rev-vdW-DF2 predicts that Cl in-diffusion at the Si-terminated (021) surface of C49-TiSi2 (axes a < c < b, 1.2 Cl atoms/nm², from its most stable site on the surface to that up to 2.37 Å deep) (remark: not checked against measurements; the real surface would probably be partly covered by its own adatoms; the saddle leads to a state with a displaced host atom) has an overall barrier (without zero-point energy) of 6.52 eV, a zero-point correction to the barrier of 0.01 eV and a rate prefactor (300 °C) of 1.5e+12 s⁻¹.
HSE06//r2SCAN+rVV10 gives initially clean amorphous Al2O3 with 0.9 O atoms per nm² replaced by S (1.11 nm² surface cell) (remark: one patch of a glass that a learned potential made) a highest occupied level of the slab's upper half (relative to vacuum) of -6.94 eV and a lowest unoccupied level of the slab's upper half (relative to vacuum) of -2.86 eV.
r²SCAN predicts that a Zn atom (bonded to 4 O; 3.31 Å from the defect) at an O vacancy with one H 2.9 Å away (charge -1; as H on metal; the missing O was bonded to 1 In and 3 Zn; the metals nearest to the vacant site are Zn at 1.5 Å, Zn at 1.6 Å, Zn at 1.9 Å, In at 2.7 Å and In at 2.9 Å) in indium zinc oxide (amorphous, 1 In per 2 Zn) (remark: such values missed their lab check; a learned potential made the glass; metals trap two of the electrons, and in HSE06 such forms are almost never as stable as charge +1) has a quadrupole coupling C_Q of ⁶⁷Zn of 22.0 MHz and a field-gradient asymmetry η of 0.27.
harmonic transition-state theory on r2SCAN+rVV10//rev-vdW-DF2 gives the elementary step Al(CH3)2* + RuF5* → Al(CH3)2F* + RuF4* on Al/Ru-terminated RuAl(110) (remark: the same calculation in rev-vdW-DF2 missed its lab check on barriers; the slab's lower magnetic state isn't used) a log10 of the forward rate constant in s⁻¹ (200 °C, per site at unit coverages) of 10.8, a log10 of the forward rate constant in s⁻¹ (300 °C, per site at unit coverages) of 11.0 and a log10 of the forward rate constant in s⁻¹ (400 °C, per site at unit coverages) of 11.1.